Simulation summary

Crystal	Symmetry	Case	Functional	Typical nearest-neighbour P–P separation [Å]	Typical separation of P from its nearest Sc neighbour [Å]	Typical separation of P from its nearest Al neighbour [Å]	Typical nearest-neighbour Sc–Sc separation [Å]	Typical separation of Sc from its nearest Al neighbour [Å]	Typical nearest-neighbour Al–Al separation [Å]
Al3Sc	Pm-3m	randomly placed P atoms on Al sites, concentration 16% on the aluminum sublattice, 12.0 per 100 sites overall	DFT-PBEsol	3.29	2.71	2.62	3.84	2.81	2.80